Ir$_2$HfGa [P4/mmm, no. 123]
functional: r2SCAN
average volume per atom: 15.6 Å³ per atom

barium lutetium tantalate (Ba$_2$LuTaO$_6$) [Fm$\bar{3}$m, no. 225]
functional: r2SCAN
average volume per atom: 14.7 Å³ per atom

Cs$_2$Br$_5$Cl$_{12}$ [C2/m, no. 12]
functional: r²SCAN+rVV10
average volume per atom: 31.4 Å³ per atom

La2Au4Ge3Sb [P-4m2]
functional: r2SCAN
average volume per atom: 22.1 Å³ per atom

K$_2$LiLuAs$_2$ [Ibam, no. 72]
functional: r²SCAN+rVV10
average volume per atom: 28.2 Å³ per atom

Ti$_3$NbIn$_2$ [P$\bar{3}$m1, no. 164]
functional: r2SCAN
average volume per atom: 18.3 Å³ per atom

SrZr$_3$O$_4$F$_6$ [Fm$\bar{3}$m, no. 225]
functional: r2SCAN
average volume per atom: 11.7 Å³ per atom

BaPtIn$_4$ [Cmcm, no. 63]
functional: r2SCAN
average volume per atom: 25.9 Å³ per atom